[PET-OMAD-S (machine-learned potential)] CsSnSb (P3m1) (remark: doubtful: it relaxed to a cell whose proportions differ from the given one's by over 8%): modulus of rigidity (Hill average) = 10.68 GPa, Young's modulus (Voigt–Reuss–Hill average) = 27.36 GPa, stiffness matrix element C11 = 41.57 GPa, stiffness matrix element C12 = 22.06 GPa, stiffness matrix element C13 = 10.67 GPa, stiffness matrix element C33 = 26.47 GPa
[SevenNet-l3i5 (machine-learned potential)] Hf3Rh2Cu (P4/mmm) (remark: doubtful: it relaxed to a cell whose proportions differ from the given one's by over 8%): modulus of rigidity (Hill average) = 22.96 GPa, Young's modulus (Voigt–Reuss–Hill average) = 65.72 GPa, stiffness matrix element C11 = 172.6 GPa, stiffness matrix element C12 = 147.0 GPa, stiffness matrix element C13 = 152.4 GPa, stiffness matrix element C33 = 196.1 GPa
[MACE-MPA-0 (machine-learned potential)] Rb2LiInBr2Cl4 (P-1): modulus of rigidity (Hill average) = 4.77 GPa, Young's modulus (Voigt–Reuss–Hill average) = 12.23 GPa, ν_VRH = 0.281, longitudinal wave velocity of the polycrystalline aggregate = 2.229 km s⁻¹, aggregate shear-wave velocity VS = 1.231 km s⁻¹, Debye temperature from elastic wave velocities = 129.5 K
[PET-OMAD-S (machine-learned potential)] Sc3Bi2S (Immm): modulus of rigidity (Hill average) = 23.17 GPa, Young's modulus (Voigt–Reuss–Hill average) = 62.72 GPa, ν_VRH = 0.354, longitudinal wave velocity of the polycrystalline aggregate = 3.817 km s⁻¹, aggregate shear-wave velocity VS = 1.815 km s⁻¹, Debye temperature from elastic wave velocities = 213.7 K
[LDA+U] K2TiTeO6 (Fm-3m): modulus of rigidity (Hill average) = 126.3 GPa, Young's modulus (Voigt–Reuss–Hill average) = 307.4 GPa, stiffness matrix element C11 = 375.2 GPa, stiffness matrix element C12 = 84.43 GPa, stiffness matrix element C44 = 114.9 GPa
[PET-OMat-S (machine-learned potential)] NiAuCd2 (R3m): modulus of rigidity (Hill average) = 18.47 GPa, Young's modulus (Voigt–Reuss–Hill average) = 51.59 GPa, stiffness matrix element C11 = 97.36 GPa, stiffness matrix element C12 = 67.98 GPa, stiffness matrix element C13 = 69.01 GPa, stiffness matrix element C33 = 158.6 GPa
[PET-MAD-S 1.6 (machine-learned potential)] Sr2PtI (P21/m): modulus of rigidity (Hill average) = 15.86 GPa, Young's modulus (Voigt–Reuss–Hill average) = 40.75 GPa, ν_VRH = 0.285, longitudinal wave velocity of the polycrystalline aggregate = 2.883 km s⁻¹, aggregate shear-wave velocity VS = 1.581 km s⁻¹, Debye temperature from elastic wave velocities = 164.4 K
[PET-OMat-S (machine-learned potential)] HfAlC2 (P4/mmm): modulus of rigidity (Hill average) = 120.8 GPa, Young's modulus (Voigt–Reuss–Hill average) = 301.4 GPa, stiffness matrix element C11 = 398.6 GPa, stiffness matrix element C12 = 96.49 GPa, stiffness matrix element C13 = 113.5 GPa, stiffness matrix element C33 = 350.7 GPa
[SevenNet-0 (machine-learned potential)] Hf3TaN3 (R3m): modulus of rigidity (Hill average) = 53.49 GPa, Young's modulus (Voigt–Reuss–Hill average) = 147.4 GPa, stiffness matrix element C11 = 282.0 GPa, stiffness matrix element C12 = 178.0 GPa, stiffness matrix element C13 = 162.5 GPa, stiffness matrix element C33 = 248.1 GPa
[MACE-MPA-0 (machine-learned potential)] KFePb2O6 (R3) (remark: not the ground state; doubtful: it relaxed to a cell whose proportions differ from the given one's by over 8%): modulus of rigidity (Hill average) = 35.16 GPa, Young's modulus (Voigt–Reuss–Hill average) = 92.37 GPa, stiffness matrix element C11 = 146.8 GPa, stiffness matrix element C12 = 75.12 GPa, stiffness matrix element C13 = 47.93 GPa, stiffness matrix element C33 = 119.4 GPa
[PET-MAD-S 1.6 (machine-learned potential)] BaHN (Pnma): modulus of rigidity (Hill average) = 25.02 GPa, Young's modulus (Voigt–Reuss–Hill average) = 58.41 GPa, ν_VRH = 0.168, longitudinal wave velocity of the polycrystalline aggregate = 3.614 km s⁻¹, aggregate shear-wave velocity VS = 2.284 km s⁻¹, Debye temperature from elastic wave velocities = 287.7 K
[PET-OMAD-S (machine-learned potential)] Cu5AuIn2 (I4/mmm): modulus of rigidity (Hill average) = 37.81 GPa, Young's modulus (Voigt–Reuss–Hill average) = 102.6 GPa, stiffness matrix element C11 = 164.1 GPa, stiffness matrix element C12 = 96.44 GPa, stiffness matrix element C13 = 105.3 GPa, stiffness matrix element C33 = 137.7 GPa
[SevenNet-0 (machine-learned potential)] Hf2VRh9 (P-3m1): modulus of rigidity (Hill average) = 59.76 GPa, Young's modulus (Voigt–Reuss–Hill average) = 164.7 GPa, highest Gamma-point phonon wavenumber of the calculated cell = 193.6 cm-1, mixing enthalpy with respect to Pm-3m VRh3 and Pm-3m HfRh3 = 2.038 meV/atom, ν_VRH = 0.378, longitudinal wave velocity of the polycrystalline aggregate = 4.955 km s⁻¹
[PET-OMAD-S (machine-learned potential)] InGaAsBi (P3m1): modulus of rigidity (Hill average) = 19.60 GPa, Young's modulus (Voigt–Reuss–Hill average) = 51.49 GPa, stiffness matrix element C11 = 73.35 GPa, stiffness matrix element C12 = 36.49 GPa, stiffness matrix element C13 = 26.02 GPa, stiffness matrix element C33 = 89.97 GPa
[PET-OMat-S (machine-learned potential)] NaAg4Br5 (I4/mmm): modulus of rigidity (Hill average) = 9.70 GPa, Young's modulus (Voigt–Reuss–Hill average) = 26.53 GPa, stiffness matrix element C11 = 45.32 GPa, stiffness matrix element C12 = 26.82 GPa, stiffness matrix element C13 = 27.02 GPa, stiffness matrix element C33 = 49.90 GPa
[PBEsol] TiW2TaSi4 (Pmm2): modulus of rigidity (Hill average) = 90.45 GPa, Young's modulus (Voigt–Reuss–Hill average) = 235.4 GPa, ν_VRH = 0.301, longitudinal wave velocity of the polycrystalline aggregate = 5.662 km s⁻¹, aggregate shear-wave velocity VS = 3.019 km s⁻¹, Debye temperature from elastic wave velocities = 408.8 K
[MACE-MPA-0 (machine-learned potential)] CaGeTe2 (Pm): modulus of rigidity (Hill average) = 17.51 GPa, Young's modulus (Voigt–Reuss–Hill average) = 44.54 GPa, ν_VRH = 0.272, longitudinal wave velocity of the polycrystalline aggregate = 3.392 km s⁻¹, aggregate shear-wave velocity VS = 1.900 km s⁻¹, Debye temperature from elastic wave velocities = 199.4 K
[SevenNet-0+D3(BJ) (machine-learned potential)] Ba4BiAsO8 (Cmmm): modulus of rigidity (Hill average) = 42.54 GPa, Young's modulus (Voigt–Reuss–Hill average) = 110.6 GPa, ν_VRH = 0.300, longitudinal wave velocity of the polycrystalline aggregate = 4.710 km s⁻¹, aggregate shear-wave velocity VS = 2.519 km s⁻¹, Debye temperature from elastic wave velocities = 325.7 K
[MACE-MPA-0 (machine-learned potential)] InB4As2P3 (R3m) (remark: doubtful: it relaxed to a cell whose proportions differ from the given one's by over 8%): modulus of rigidity (Hill average) = 35.83 GPa, Young's modulus (Voigt–Reuss–Hill average) = 97.40 GPa, stiffness matrix element C11 = 202.0 GPa, stiffness matrix element C12 = 77.71 GPa, stiffness matrix element C13 = 93.97 GPa, stiffness matrix element C33 = 125.7 GPa
[HSE06+D3(BJ)] La2TeSeS (P2/m): modulus of rigidity (Hill average) = 14.49 GPa, Young's modulus (Voigt–Reuss–Hill average) = 38.21 GPa, highest Gamma-point phonon wavenumber of the calculated cell = 227.3 cm-1, mixing enthalpy with respect to R-3m La2Te2S and R-3m La2Se2S = 5.041 meV/atom, ν_VRH = 0.319
[SevenNet-0 (machine-learned potential)] ScIn3O6 (R3): modulus of rigidity (Hill average) = 56.48 GPa, Young's modulus (Voigt–Reuss–Hill average) = 151.2 GPa, stiffness matrix element C11 = 253.8 GPa, stiffness matrix element C12 = 139.5 GPa, stiffness matrix element C13 = 109.6 GPa, stiffness matrix element C33 = 197.0 GPa
[PBEsol] Cu2SiSeTe2 (Cmc2_1): modulus of rigidity (Hill average) = 27.31 GPa, Young's modulus (Voigt–Reuss–Hill average) = 71.86 GPa, ν_VRH = 0.316, longitudinal wave velocity of the polycrystalline aggregate = 4.201 km s⁻¹, aggregate shear-wave velocity VS = 2.180 km s⁻¹
[SevenNet-l3i5 (machine-learned potential)] YHfIr2 (P4/mmm): modulus of rigidity (Hill average) = 31.08 GPa, Young's modulus (Voigt–Reuss–Hill average) = 87.39 GPa, stiffness matrix element C11 = 183.8 GPa, stiffness matrix element C12 = 143.3 GPa, stiffness matrix element C13 = 129.8 GPa, stiffness matrix element C33 = 220.9 GPa
[MACE-MPA-0 (machine-learned potential)] SrTiSb (I4/mmm): modulus of rigidity (Hill average) = 26.37 GPa, Young's modulus (Voigt–Reuss–Hill average) = 64.63 GPa, stiffness matrix element C11 = 75.97 GPa, stiffness matrix element C12 = 34.80 GPa, stiffness matrix element C13 = 24.25 GPa, stiffness matrix element C33 = 48.12 GPa